First-principles data

compound	symmetry	system	theory	result
CsBeBr3	Immm	-	r2SCAN+rVV10	density 3.97 g/cm³; energy above competing phases -4 meV/atom; cohesive energy 3.40 eV/atom
ZnC2N3	C2/m, #12	temperature: 300	self-consistent phonons (a learned potential corrected by r2SCAN+rVV10, on DFT's structure as the potential relaxed it when warm)	lowest static frequency in the superlattice at 300 K by SCPH in a potential corrected to r2SCAN -11 cm⁻¹; static frequency of the softest mode that doubles the cell at 300 K by SCPH in a potential corrected to r2SCAN -11 cm⁻¹; static frequency of the lowest optical mode at Γ at 300 K by SCPH in a potential corrected to r2SCAN 37 cm⁻¹; anharmonicity σ at 300 K by SCPH in a potential corrected to r2SCAN 0.30; volume at 300 K by SCPH in a potential corrected to r2SCAN 17.48 Å³ per atom; vibrational free energy at 300 K by SCPH in a potential corrected to r2SCAN 78.7 meV per atom